crystal	symmetry	theory	result	measured
NpBi3	I4/mmm, No. 139	DFT-r2SCAN	ρ 11.79 g/cm³; cohesive energy 3.12 eV per atom; DOS(EF) 0.71 per eV per atom	-
Zn2TiO4	P4_322, No. 95	r2SCAN+rVV10	ρ 5.39 g/cm³; E_compound − E_competing phases 7 meV atom⁻¹; cohesive energy 5.22 eV per atom	Zn2TiO4 (spinel, Fd-3m): density 5.295 g/cm³ (X-ray density)
Ba4LaO(BO3)3	Cm	DFT-r2SCAN	ρ 4.88 g/cm³; E_compound − E_competing phases 27 meV atom⁻¹; cohesive energy 6.37 eV per atom	-
KCu2Mg2V3O12	C2/c, No. 15	r2SCAN+U	ρ 3.78 g/cm³; E_compound − E_competing phases 13 meV atom⁻¹	-